| Formula | Space group | Case | Theory | WGP extinction ratio at 233 nm [dB] | TM transmittance of the wire-grid polarizer at 233 nm [%] |
|---|---|---|---|---|---|
| potassium zinc telluride K₂ZnTe₂ | Ibam | gap: HSE06, wavelength: 233, period: 94, width: 28, height: 141 | Meep, on r²SCAN+rVV10 with the gap of HSE06 | 45.4 | 41 |